{"compound": "KMo3As3", "space_group": "P63/m", "method": "r2SCAN+rVV10", "D_calc [g/cc]": 5.73, "ΔE vs. competing phases [meV/atom]": 163, "cohesive energy [eV per atom]": 4.24, "total density of states (TDOS) at EF [per eV per atom]": 0.80}
{"compound": "EuCdSbH", "space_group": "P4/nmm", "method": "DFT-r2SCAN", "D_calc [g/cc]": 7.33, "ΔE vs. competing phases [meV/atom]": 3, "cohesive energy [eV per atom]": 2.68, "total density of states (TDOS) at EF [per eV per atom]": 0.02}
{"compound": "Mo2RuB2", "space_group": "Pnnm", "method": "DFT-r2SCAN", "D_calc [g/cc]": 9.49, "ΔE vs. competing phases [meV/atom]": 15, "cohesive energy [eV per atom]": 6.39, "total density of states (TDOS) at EF [per eV per atom]": 0.64}
{"compound": "LaPd3Pt2", "space_group": "Amm2", "method": "DFT-r2SCAN", "D_calc [g/cc]": 12.67, "cohesive energy [eV per atom]": 5.29, "total density of states (TDOS) at EF [per eV per atom]": 0.77}